{"compound": "LuAg8Mg16Ga7Te32", "space_group": "I-42m, no. 121", "method": "HSEsol", "computed electronic band gap Eg with SOC included [eV]": 1.91, "density [g/cc]": 4.90, "E_hull (compound itself excluded from the hull) [meV/atom]": 25}
{"compound": "ErBiO3", "space_group": "R3c, no. 161", "system": "(11-20) surface plane", "method": "DFT-r2SCAN", "remark": "on (11−20), nearest to Er and O", "r2SCAN H2* dissociation barrier [eV]": 0.17, "ETS(H2 dissociation, r²SCAN) [eV]": -0.04}
{"compound": "Rh2Cd2B", "space_group": "Cmcm, no. 63", "method": "r2SCANh", "net spin moment [Bohr magnetons per atom]": 0.00}
{"compound": "chalcopyrite copper aluminium diselenide", "space_group": "I-42d, no. 122", "system": "neutral Se vacancy, Se-rich", "method": "DFT-r2SCAN", "defect formation enthalpy ΔHf [eV]": 3.45}
{"compound": "Rb16K7NaRh8Cl48", "space_group": "P-3m1, no. 164", "method": "HSEsol", "net spin moment [Bohr magnetons per atom]": 0.00}
{"compound": "Y5W2O12", "space_group": "C2/m", "method": "r2SCAN+rVV10", "cell volume per atom [Å3/atom]": 13.1}
{"compound": "Li5Ga4", "space_group": "P-3m1, no. 164", "method": "r2SCAN+rVV10", "bulk modulus B0 [GPa]": 47}
{"compound": "Mn4FeSn3", "space_group": "P-31m, no. 162", "method": "DFT-r2SCAN", "net spin moment [Bohr magnetons per atom]": 2.08}
{"compound": "Ag2ZnSiTe4", "space_group": "I-42m, no. 121", "method": "HSE06+D3", "net spin moment [Bohr magnetons per atom]": 0.00}
{"compound": "MgZn3S4", "space_group": "P-43m, no. 215", "method": "the Wannier-Mott model (on r2SCAN's masses and permittivity)", "remark": "by the Wannier-Mott model", "computed exciton binding energy included in the optical gap [eV]": 0.08}
{"compound": "Ba2ZnTeO6", "space_group": "C2/m, no. 12", "method": "DFT-r2SCAN", "elastic shear modulus [GPa]": 52, "modulus of elasticity [GPa]": 136}
{"compound": "Ta5W4", "space_group": "I4/mmm", "system": "(112) surface", "method": "DFT-r2SCAN", "WF [eV]": 4.55}